Simulation summary

Q: What does HSE give for a P vacancy near the interface of pseudomorphic In0.5Ga0.5As on InP(001) (8.2 Å into the InP from interface 1, at a site bonded to 4 In) (remark: one site in one model; this method missed its lab check)?
A: The effective correlation energy U (charge 0) is -0.19 eV.

Task: estimate the r²SCAN result for H_i near the a-HfO₂/a-SiO₂ interface (3.4 Å inside a-SiO₂ from interface 1, coordinated by 1 O (q = +1) or 1 Si (q = -1)) (remark: one site in one model; the same calculation in HSE06 missed its lab check).
Answer: effective correlation energy U (charge 0) -2.91 eV

Task: estimate the TASK result for H_i close to the Si(001)–HfO₂ boundary (0.1 Å into the amorphous HfO2 from interface 2, the lower (001) face of Si against HfO2, bonded to 2 Si at charge +1, bonded to 1 Si at charge -1) (remark: one site in one model; its rebonding leaves an atom further out short of a bond; the same calculation in HSE06 missed its lab check).
Answer: effective correlation energy U (charge 0) -0.17 eV

Task: estimate the HISS result for a silicon vacancy close to the interface between a SiO₂ overlayer and 4H-SiC(11̄00) (on the 4H-SiC side, 5.6 Å from interface 2, site with 4 C nearest neighbors) (remark: one site in one model; the defect moves or rebonds away from this site; the same calculation in HSE06 missed its lab check).
Answer: effective correlation energy U (charge +1) 0.96 eV, effective correlation energy U (charge 0) -0.43 eV and effective correlation energy U (charge -1) 0.93 eV

Q: What does TASK give for H_i near the interface between amorphous Al₂O₃ and β-Ga₂O₃(2̄01) (4.7 Å inside a-Al₂O₃ from interface 1, coordinated by 1 O (q = +1) or 2 Al (q = -1)) (remark: one site in one model; its depth differs with its charge; the same calculation in HSE06 missed its lab check)?
A: The effective correlation energy U (charge 0) is -3.47 eV.

Task: estimate the r²SCAN result for O_i near the a-HfO₂/a-InGaZn₄O₇ interface (amorphous InGaZn₄O₇ side of interface 2, depth 5.1 Å, bound to 2 Ga and 2 Zn in the 0 charge state, 2 Ga and 2 Zn in the -2 state) (remark: one site in one model; the defect moves or rebonds away from this site; the same calculation in HSE06 missed its lab check).
Answer: effective correlation energy U (charge -1) -0.26 eV

Task: estimate the TASK result for O_i near the SiO₂/GaN interface, both polar faces of GaN (within GaN at 0.1 Å from interface 1, formed by its Ga face (0001) and SiO₂, bonding changes from 2 Si at charge 0 to 2 Ga at charge -2) (remark: one site in one model; the defect moves or rebonds away from this site; the same calculation in HSE06 missed its lab check).
Answer: effective correlation energy U (charge -1) 0.57 eV

Task: estimate the HSE result for O_i near the a-Al₂O₃/a-InGa₃Zn₂O₈ interface (5.8 Å into a-InGa₃Zn₂O₈ from interface 1, q = +2: 1 O neighbours, q = -2: 1 Ga + 2 In + 1 Zn neighbours) (remark: one site in one model; the defect moves or rebonds away from this site; its depth differs with its charge; this method missed its lab check).
Answer: effective correlation energy U (charge 0) 1.09 eV and effective correlation energy U (charge -1) -1.20 eV

Q: What does r²SCAN give for Al_In near the a-Al₂O₃/a-In₃GaZn₂O₈ interface (a-In₃GaZn₂O₈ side, 2.3 Å from interface 1, site with 5 O nearest neighbors) (remark: one site in one model; involves a charge at which the stack's own anions bond to each other; the same calculation in HSE06 missed its lab check)?
A: The effective correlation energy U (charge +1) is 0.14 eV.

Q: What does HISS give for a Ge vacancy near the interface of SiO2 on Si0.75Ge0.25(110) strained to Si (6.8 Å into the Si0.75Ge0.25 from interface 1, at a site bonded to 1 Ge + 3 Si) (remark: one site in one model; a nearby site is lower; a lower state of another sort isn't counted; not converged with the cell's size; the same calculation in HSE06 missed its lab check)?
A: The effective correlation energy U (charge 0) is 0.70 eV.

Task: estimate the DD-PBE0 result for self-trapped holes (a peroxide at charge +2) in amorphous In-Ga-Zn oxide (In:Ga:Zn = 2:1:2) (on atoms within a few Å of an O site at the top of the valence band, originally bonded to Zn at 1.91 Å, Zn at 1.95 Å, In at 2.04 Å, Zn at 2.22 Å) (remark: a learned potential made the glass; not checked against measurements, and a related check on crystals missed; a single hole may be bound too weakly; one site in one model).
Answer: effective correlation energy U -0.66 eV

Q: What does r²SCAN give for H_i close to the Si(111)–SiO₂ boundary (2.0 Å inside a-SiO₂ from interface 1, coordinated by 1 O (q = +1) or 1 Si (q = -1)) (remark: one site in one model; its rebonding leaves an atom further out short of a bond; the defect moves or rebonds away from this site; its depth differs with its charge; the same calculation in HSE06 missed its lab check)?
A: The effective correlation energy U (charge 0) is 0.64 eV.

Task: estimate the HSE result for an O vacancy near the interface of amorphous La2O3 on amorphous HfO2 (2.3 Å into the amorphous HfO2 from interface 1, at a site bonded to 3 Hf) (remark: one site in one model; not converged with the cell's size; a lower structure may be missing; this method missed its lab check).
Answer: effective correlation energy U (charge +1) 0.32 eV

Q: What does HSE06 (relaxed in HSE06) give for O interstitial in amorphous In-Ga-Zn-O (In:Ga:Zn = 2:1:1) (site where it relaxes to a peroxide ion in the 0 charge state, with one O coordinated to In at 2.12 and 2.22 Å and the other to Zn at 2.01 Å and In at 2.16 Å) (remark: a learned potential made the glass; not checked against measurements, and a related check on crystals missed; one site in one model)?
A: The effective correlation energy U is -0.83 eV.

Task: estimate the TASK result for a vacancy on the Ga site near the interface of Al₂O₃ and In₀.₅Ga₀.₅As (110) (d = 1.0 Å from interface 1 on the In₀.₅Ga₀.₅As side, upper In₀.₅Ga₀.₅As (110) face contacting Al₂O₃, 3×As + 1×O coordination) (remark: one site in one model; the defect moves or rebonds away from this site; includes a wider rearrangement of the stack; not converged with the cell's size; the same calculation in HSE06 missed its lab check).
Answer: effective correlation energy U (charge +2) 0.19 eV, effective correlation energy U (charge +1) 0.80 eV and effective correlation energy U (charge 0) -0.57 eV

Q: What does HISS give for O_i at the a-SiO₂/a-InGaZnO₄ interface (model no. 2) (host a-SiO₂, depth from interface 2: 0.4 Å, bonded neighbors: 2 O at q = +2, 1 Si and 2 Zn at q = -2) (remark: one site in one model; includes a wider rearrangement of the stack; the defect moves or rebonds away from this site; not converged with the cell's size; the same calculation in HSE06 missed its lab check)?
A: The effective correlation energy U (charge -1) is 0.39 eV.

Q: What does r²SCAN give for near-interface V_O in a Hf₀.₅Zr₀.₅O₂/SiO₂/Si(001) heterostructure (2.7 Å into the amorphous Hf0.5Zr0.5O2 from interface 2, the first interface of SiO2 with Hf0.5Zr0.5O2, at a site bonded to 1 Hf + 2 Zr) (remark: one site in one model; includes a wider rearrangement of the stack; not converged with the cell's size; a lower structure may be missing; the same calculation in HSE06 missed its lab check)?
A: The effective correlation energy U (charge +1) is -0.13 eV.

Task: estimate the HSE result for interstitial H near the orthorhombic HfO₂(100)/amorphous Al₂O₃ interface (1.5 Å into the orthorhombic HfO2 from interface 1, bonded to 1 Hf + 1 O at charge +1, bonded to 2 Hf at charge -1) (remark: one site in one model; the H stays a proton, with its electrons on the stack's own atoms; this method missed its lab check).
Answer: effective correlation energy U (charge 0) -2.85 eV

Q: What does HISS give for Si on C's site near the interface of Al2O3 on 4H-SiC(0001) (0.5 Å into the 4H-SiC from interface 2, the C face, (000-1), of 4H-SiC against Al2O3, at a site bonded to 1 O + 3 Si) (remark: one site in one model; not converged with the cell's size; the same calculation in HSE06 missed its lab check)?
A: The effective correlation energy U (charge +1) is 0.34 eV.

Task: estimate the HSE result for O_i near the a-La₂O₃/a-SiO₂ interface (amorphous La₂O₃ side of interface 1, depth 4.4 Å, bound to 2 La and 1 Si in the +2 charge state, 2 La and 1 Si in the -2 state) (remark: one site in one model; includes a wider rearrangement of the stack; the defect moves or rebonds away from this site; not converged with the cell's size; its depth differs with its charge; this method missed its lab check).
Answer: effective correlation energy U (charge +1) -1.19 eV and effective correlation energy U (charge 0) 1.73 eV

Q: What does HISS give for O_i near the a-ZrO₂/a-Al₂O₃ interface (a-Al₂O₃, 0.2 Å from interface 2, neighbours 1 Al + 1 O + 2 Zr at q = 0, 2 Al + 1 Zr at q = -2) (remark: one site in one model; the defect moves or rebonds away from this site; not converged with the cell's size; its depth differs with its charge; the same calculation in HSE06 missed its lab check)?
A: The effective correlation energy U (charge -1) is -0.99 eV.

Task: estimate the HSE result for O_i near the a-HfO₂/a-In₃GaZn₂O₈ interface (depth 1.4 Å in a-HfO₂ from interface 2, q = 0: 2 Hf and 1 O neighbours, q = -2: 2 Hf and 1 Zn neighbours) (remark: one site in one model; the defect moves or rebonds away from this site; not converged with the cell's size; this method missed its lab check).
Answer: effective correlation energy U (charge -1) -1.65 eV

Q: What does r²SCAN give for interstitial O in non-crystalline Ga-Zn oxide of metal ratio Ga:Zn = 2:1 (peroxide site (stable at charge 0), O(1) coordinated by Ga 1.96 Å, Zn 2.02 Å, O(2) by Zn 1.98 Å, Ga 1.98 Å) (remark: a learned potential made the glass; not checked against measurements, and a related check on crystals missed; a single hole may be bound too weakly; one site in one model; includes a lasting rearrangement of the glass)?
A: The effective correlation energy U is -0.32 eV.

Q: What does DD-PBE0 give for nitrogen incorporated in place of oxygen in an amorphous InGaZnO₄ network quenched at 270 kelvin per picosecond (mean value over the sites) (remark: a learned potential made the glass; not checked against measurements, and a related check on crystals missed; a single hole may be bound too weakly)?
A: The effective correlation energy U is -0.12 eV.

Q: What does r²SCAN give for a near-interface V_As in a pseudomorphic In₀.₅Al₀.₅As/In₀.₅Ga₀.₅As(001) heterostructure (9.5 Å into In₀.₅Ga₀.₅As from interface 2, local environment 2 Ga + 2 In) (remark: one site in one model; not converged with the cell's size; the same calculation in HSE06 missed its lab check)?
A: The effective correlation energy U (charge 0) is -0.05 eV and the effective correlation energy U (charge -1) is 0.41 eV.

Q: What does HSE give for Ge on Si's site near the interface of HfO2/SiO2 on Si(001) (0.7 Å into the amorphous SiO2 from interface 2, the first interface of SiO2 with HfO2, at a site bonded to 4 O) (remark: one site in one model; includes a wider rearrangement of the stack; not converged with the cell's size; this method missed its lab check)?
A: The effective correlation energy U (charge -1) is -1.08 eV.

Q: What does r²SCAN give for N_O in amorphous In-Ga-Zn-O (In:Ga:Zn = 2:2:1) (mean value over the sites) (remark: a learned potential made the glass; not checked against measurements, and a related check on crystals missed; a single hole may be bound too weakly)?
A: The effective correlation energy U is 0.37 eV.

Q: What does HISS give for V_O near the amorphous-Al₂O₃/ZnO(112̄0) interface (0.5 Å into ZnO from interface 1, local environment 1 Al + 3 Zn) (remark: one site in one model; the same calculation in HSE06 missed its lab check)?
A: The effective correlation energy U (charge +1) is -0.36 eV.

Q: What does HISS give for P-on-In defect near the interface of Al₂O₃ on an In-terminated InP(001) substrate (site 0.9 Å inside InP from interface 1, where the upper (001) face of InP, terminated by cations, meets Al₂O₃, with 2 O and 2 P nearest neighbours) (remark: one site in one model; includes a wider rearrangement of the stack; a charge may be bound only by the small cell; the same calculation in HSE06 missed its lab check)?
A: The effective correlation energy U (charge +1) is -0.52 eV.

Q: What does HISS give for interstitially incorporated H close to where an amorphous SiO₂ film meets a single layer of MoS₂ (0.4 Å on the monolayer MoS₂ side of interface 2, bonded to 1 oxygen at charge +1 but to 1 sulfur at charge -1) (remark: one site in one model; the same calculation in HSE06 missed its lab check)?
A: The effective correlation energy U (charge 0) is -0.06 eV.

Task: estimate the HISS result for an O vacancy near the SiO₂/polar-Al₀.₂₅Ga₀.₇₅N interfaces (2.7 Å from the N-face Al₀.₂₅Ga₀.₇₅N (0001̄) interface (interface 2) into the amorphous SiO₂, bonded to 2 Si) (remark: one site in one model; includes a wider rearrangement of the stack; not converged with the cell's size; the same calculation in HSE06 missed its lab check).
Answer: effective correlation energy U (charge +1) -1.66 eV

Q: What does HISS give for interstitial H near the interface of SiO2 on relaxed Si0.25Ge0.75(001) (1.2 Å inside a-SiO₂ from interface 2, coordinated by 1 Ge (q = +1) or 1 Si (q = -1)) (remark: one site in one model; its rebonding leaves an atom further out short of a bond; its depth differs with its charge; the same calculation in HSE06 missed its lab check)?
A: The effective correlation energy U (charge 0) is -0.08 eV.